Al<sub>4</sub>CuRu [P4/mmm, tetragonal] by DFT (PBEsol) => mean atomic volume 16.2 Å³/atom